Simulation summary

Crystal & Symmetry & Case & Theory & Remark & Result \\
\hline
Pd & Fm-3m & interstitial C, under 1 bar each of CH4 and H2, if no compound forms & r2SCAN+rVV10 on rescaled r2SCAN geometries & the same calculation in r2SCAN missed its lab check on heats of solution; run without spin, though r2SCAN would give the crystal moments & log₁₀ ceq (dissolved C atoms per host atom, T = 100 °C) -11.3; log₁₀ ceq (dissolved C atoms per host atom, T = 400 °C) -3.9 \\
zincblende gallium arsenide & F-43m, #216 & Cl_As, charge +2, atom: As with 4 Ga at 2.41 to 2.48 Å, 4.1 Å from the defect & HSE06 ΔSCF on r2SCAN geometries & such values missed their lab check; one k-point can split like atoms by about 0.3 eV & As 3d core-level shift relative to the perfect crystal 0.55 eV \\
clean molybdenum (110) surface & - & reaction Mo(CO)6 → Mo(CO)5* + CO* at a full inhibitor layer of trimethoxy(propyl)silane (bound by Si(nPr)(OMe)3 → SiC5H13O2* + CH2O* + ½ H2; 2.0 per nm²), 1.54 nm² cell & rev-vdW-DF2//r2SCAN+rVV10 & not checked against measurements; other bonds change too; the inhibitors move aside, over an unknown barrier & ΔE_rxn (separated reactants → adsorbed products) -2.11 eV \\
Pd2B & Pnnm & - & r2SCAN+rVV10//rev-vdW-DF2 & not checked against measurements; counts from a falsely ferromagnetic state of an element & Gibbs formation energy at 200 °C, harmonic phonons -0.295 eV atom⁻¹; Gibbs formation energy at 300 °C, harmonic phonons -0.298 eV atom⁻¹; Gibbs formation energy at 400 °C, harmonic phonons -0.302 eV atom⁻¹ \\
the gas-phase dissociative electron attachment e⁻ + ZnEt(tBu) → ZnEt⁻ + tBu & - & - & r2SCAN-D4//ωB97X-D3(BJ) & not checked against measurements & 0 K thermochemical limit for the reaction 1.53 eV \\
otherwise bare Si(001)-(2×1) strained −1.5% in plane & - & reaction SiH2* → SiH* + H* (decomposition of an adsorbed fragment; the group's H moves to a surface Si atom that is two bonds from its site) bridging the two atoms of one dimer (Si and Si), 2.29 nm² cell & RPBE//r2SCAN+rVV10 & r2SCAN+rVV10 missed its lab check on barriers; the path was followed in a higher electronic state & forward reaction barrier, Ea,fwd 1.04 eV; activation energy of the reverse reaction 0.80 eV \\
gaseous Al(C5Me5)Me2 & - & name: dimethyl(pentamethylcyclopentadienyl)aluminium & PBE0-D3(BJ)//ωB97X-D3(BJ) & not checked against measurements; the ion is at best metastable & AEA (anion rearranges) -0.13 eV; VDE (rearranged anion) 1.00 eV \\
amorphous Al2O3 with 7.2 OH per nm² & - & tetrakis(dimethylamido)hafnium adsorbed on a full inhibitor layer of (dimethylamino)trimethylsilane (bound by SiMe3(NMe2) + H* → SiC3H9* + C2H7N; 2.7 per nm²), 1.11 nm² cell & transition-state theory on optB88-vdW//r2SCAN+rVV10 & not checked against measurements; one patch of a glass that a learned potential made; the slab has a lower form; with estimated vibrations & Arrhenius Ea for molecular desorption at 250 °C 0.95 eV; decadic logarithm of the molecular desorption rate constant in s⁻¹ at 150 °C 7.8; decadic logarithm of the molecular desorption rate constant in s⁻¹ at 250 °C 10.0; decadic logarithm of the molecular desorption rate constant in s⁻¹ at 350 °C 11.4 \\
a-InGaZnO4 (low density, 5.24 g/cc) & - & O atom (bonded to 2 In, 1 Ga and 1 Zn; 3.75 Å from the defect) at an O vacancy (charge +2; the missing O was bonded to 2 Ga and 2 Zn; nearest metals Zn at 1.8 Å, Zn at 2.5 Å, Ga at 2.5 Å, Ga at 2.6 Å and Zn at 3.5 Å) & HSE06 on r2SCAN geometries & such values missed their lab check; a learned potential made the glass; includes a lasting rearrangement of the glass & nuclear quadrupole coupling constant C_Q of ¹⁷O -0.80 MHz \\
Si–N bond cleavage in Si(CH3)2(NH2)-NHSiH3 (a cluster model of SiCN) by HF in aqueous solution & - & 3 further explicit waters, etchant at 1 mol/L, associative path & PBE0-D3(BJ)/SMD//B3LYP-D4 & this method missed its lab check; in ωB97M-V/SMD it lies below a neighboring minimum, so is no barrier from that side & Gibbs free energy of the second transition state (H transfer) relative to the separated reactants at 25 °C 20.7 kJ mol⁻¹ \\
α-cristobalite SiO2(101) with 2.4 OSiMe3 and 2.4 OH per nm² & - & C atom (bonded to 3 H and C; one of 2 alike) of intact adsorbed AlMe2(OiPr), coverage 0.61 per nm² & r2SCAN ΔSCF on r2SCAN+rVV10 geometries & not checked against measurements; one of several forms of this termination & ΔEB(C 1s) vs. C bonded to 3 H and C in AlMe2(OiPr)(g) -1.33 eV; initial-state part of the C 1s shift (relative to C bonded to 3 H and C in gaseous AlMe2(OiPr)) -0.62 eV; final-state (screening) part of the C 1s shift (relative to C bonded to 3 H and C in gaseous AlMe2(OiPr)) -0.71 eV \\
lithium–copper neutral-atom pair in isolation & - & lowest electronic state found, head-on collision, by centre-of-mass energy & scalar-relativistic Hartree-Fock & not checked against measurements & distance of closest approach r0 at E = 1 eV 1.728 Å; distance of closest approach r0 at E = 3 eV 1.453 Å; distance of closest approach r0 at E = 10 eV 1.113 Å; distance of closest approach r0 at E = 30 eV 0.858 Å; distance of closest approach r0 at E = 100 eV 0.620 Å; distance of closest approach r0 at E = 300 eV 0.4227 Å \\
wurtzite GaN & P63mc & interstitial Ti, charge +1, spin 3/2, about C3v symmetry, nucleus: Ga with 4 N at 1.92 to 1.95 Å, 4.08 Å from the atom with the most spin, mean of 3 alike & PBEsol on HSE06 geometries & the ground state is unsure & e²qQ/h for ⁶⁹Ga 4.73 MHz; ∫(ρ↑ − ρ↓) dV over the atom's Voronoi cell 0.010 electrons \\
a-In–Ga–Zn–O with cation ratio In:Ga:Zn = 5:1:6 & - & Zn atom (bonded to 4 O; to 5 O without the defect; 3.67 Å from the defect) at an O vacancy (charge 0; the missing O was bonded to 1 In, 1 Ga and 2 Zn; nearest metals Ga at 1.5 Å, In at 2.0 Å, Zn at 2.1 Å, Zn at 2.8 Å and Zn at 2.9 Å) & r²SCAN & such values missed their lab check; a learned potential made the glass & ⁶⁷Zn quadrupolar coupling constant C_Q 18.2 MHz; electric field gradient asymmetry parameter 0.55 \\
the reaction TiCl4* → TiCl3* + Cl* on Al-terminated Al3Ti(110) & - & - & optB88-vdW//rev-vdW-DF2 & the same calculation in rev-vdW-DF2 missed its lab check & reaction barrier measured from the adsorbed reactant 0.54 eV; transition-state energy referenced to the vapour-phase reactant -1.83 eV \\
(2×1) phase of H-covered Ge(001) & - & neutral P atom on Ge's site, 1.28 nm² cell & r2SCAN+rVV10 & this method missed its lab check & segregation energy from layer 9 to the surface layer, negative if favorable -0.21 eV; E_seg, 9th → 2nd layer (negative if favorable) -0.22 eV; E(layer 3, between dimer rows) − E(layer 9) 0.10 eV; ΔE(9→3) under a dimer row, negative when favorable -0.27 eV; ΔE(9→4) between dimer rows, negative when favorable 0.05 eV; E(layer 4, under a dimer row) − E(layer 9) -0.16 eV \\